DFT results

r2SCAN run on VBO₄ [#141], neutral vanadium vacancy, V-rich limit finished: formation energy = 13.76 eV
r2SCAN run on Li2MgHf2N4 [P63/mmc], neutral N vacancy, N-rich finished: formation energy = 4.17 eV
r2SCAN+rVV10 run on CdAl₂SnAs₄ [#82], neutral Cd vacancy, Cd-rich limit finished: formation energy = 2.85 eV
r2SCAN run on Ca₂PbZrO₆ [#148], neutral O vacancy, O-rich limit finished: formation energy = 2.58 eV